Computed values

The F$_{\mathrm{O}}$–Sr$_{\mathrm{Hf}}$ complex in ferroelectric orthorhombic hafnium oxide was studied in PBE0 (remark: the host may rearrange around F_O–Sr_Hf(+2); the host may rearrange around Sr_Hf(+1)), where its pairing energy for F$_{\mathrm{O}}$ (q = +1) + Sr$_{\mathrm{Hf}}$ (q = +1) ⇌ (F$_{\mathrm{O}}$-Sr$_{\mathrm{Hf}}$) (q = +2) (energy cost of separating the pair) equals 0.36 eV.